Fe2ScGeC in Cmcm, no. 63 was studied in HSE06, where its average DOS within approximately ±0.4 eV of the Fermi level equals 0.281 states/eV per atom, its spin polarisation near the Fermi level equals 5.53 % and its maximum spin magnetic moment on a single atom equals 2.697 μ_B.